Computed values

Formula & System & Functional & Remark & Average ICOHP of the F-Al bonds for added F coordinated to 2 Al [eV] & Mean F-Al bond order (ICOBI) for added F bonded to 2 Al \\
\hline
rearranged form of fluorinated α-Al2O3(1-102), with terminal F and bridging F, after replacing 3.3 O per nm² by 2 F each & 1.22 nm² surface cell & r2SCAN+rVV10 & a rebuilt layer, which a real surface needn't reach; from a provisional projection & -5.21 & 0.37 \\